Computed values

tetragonal Au2Cu3 [#139], external pressure of 12 GPa
functional: r2SCAN
relative volume variation: -6.272 %

rhombohedral MoBr6 [#148], external pressure of 4 GPa
functional: r2SCAN+rVV10
relative volume variation: -12.59 %

Cu2CdGeTe4 [I-42m], at 0.5 GPa
functional: r2SCAN
relative volume variation: -0.944 %

rhombohedral In2Al3As3P2 [#160], external pressure of 3 GPa
functional: r2SCAN
relative volume variation: -3.731 %

GaAlN2 [R-3m], at 8 GPa
functional: r2SCAN
relative volume variation: -2.853 %

trigonal ScGaAl2N4 [#156], external pressure of 1.5 GPa
functional: r2SCAN
relative volume variation: -0.792 %

trigonal NaSrInF6 [#149], external pressure of 5 GPa
functional: r2SCAN
relative volume variation: -7.944 %

rhombohedral CaCd2ZnSe4 [#160], external pressure of 1 GPa
functional: HSE06
relative volume variation: -2.052 %

hexagonal AuZn5 [#189], external pressure of 7.5 GPa
functional: r2SCAN
relative volume variation: -5.629 %

trigonal TiPtS2Se2 [#164], external pressure of 6 GPa
functional: r2SCAN+D3(BJ)
relative volume variation: -10.90 %

tetragonal Li2ClBr [#115], external pressure of 1 GPa
functional: r2SCAN
relative volume variation: -3.835 %

rhombohedral Li2YO6I [#148], external pressure of 4 GPa
functional: r2SCAN
relative volume variation: -3.190 %

tetragonal Be2SSe [#122], external pressure of 16 GPa
functional: r2SCAN
relative volume variation: -13.02 %

tetragonal Y2AsN [#123], external pressure of 5 GPa
functional: r2SCAN
relative volume variation: -4.310 %

GaAlP2 [P-4m2], at 6 GPa
functional: r2SCAN
relative volume variation: -5.751 %

tetragonal MgTe [#136], external pressure of 1 GPa
functional: r2SCAN
relative volume variation: -2.885 %

tetragonal RbMgSb [#129], external pressure of 1.5 GPa
functional: r2SCAN
relative volume variation: -5.527 %

rhombohedral Zr2VFe3 [#166], external pressure of 8 GPa
functional: r2SCAN
remark: doubtful
relative volume variation: -5.768 %

rhombohedral Sr3VPO8 [#160], external pressure of 5 GPa
functional: HSE06
relative volume variation: -4.956 %

tetragonal Hf5BN4 [#87], external pressure of 1.5 GPa
functional: r2SCAN
relative volume variation: -0.579 %

rhombohedral In3Al4P4As3 [#160], external pressure of 3 GPa
functional: HSE06
relative volume variation: -3.659 %

hexagonal NaCaLuH6 [#174], external pressure of 10 GPa
functional: HSE06
relative volume variation: -13.94 %

SnSi7 [I-42m], at 4 GPa
functional: r2SCAN
relative volume variation: -4.085 %

BaCrF6 [R-3m], at 8 GPa
functional: r2SCAN
relative volume variation: -9.413 %